First-principles data

Formula  Symmetry  Case  Functional  Result
NbWO5  Amm2, #38  -  vdW-DF-cx  N(E) within ~0.2 eV of EF 0.461 states/eV per atom
TaV2MoO6  R3, #146  +0.5% uniaxial strain parallel to [0001]  PBEsol  N(E) within ~0.2 eV of EF 0.404 states/eV per atom; spin polarization near the Fermi level 75.16 %; maximum local spin moment 1.479 Bohr magnetons
γ-titanium monoaluminide  -  -  RPBE  N(E) within ~0.2 eV of EF 0.905 states/eV per atom; avg. Fermi velocity vF 3.696 10⁵ m/s
Au2Cu2InSb  I4mm, #107  -  revTPSS  N(E) within ~0.2 eV of EF 0.306 states/eV per atom
LiInOTe  Pmm2, #25  ε_biax = -0.8% in the (001) plane  r2SCAN  N(E) within ~0.2 eV of EF 0.203 states/eV per atom; avg. Fermi velocity vF 4.784 10⁵ m/s
MnRuCo2Pb2  P-3m1, #164  -  PBE  N(E) within ~0.2 eV of EF 0.548 states/eV per atom; spin polarization near the Fermi level 19.29 %; maximum local spin moment 3.331 Bohr magnetons
SnGePb6  P-42m, #111  under 6 GPa pressure  PW91  N(E) within ~0.2 eV of EF 0.175 states/eV per atom
AlB2-type tantalum diboride  P6/mmm, #191  strained +3.38% in shear between [11-20] and [1-100]  r2SCAN  N(E) within ~0.2 eV of EF 0.320 states/eV per atom; avg. Fermi velocity vF 8.978 10⁵ m/s; strain energy 7.659 meV per atom; shearing stress (τ) 7.819 GPa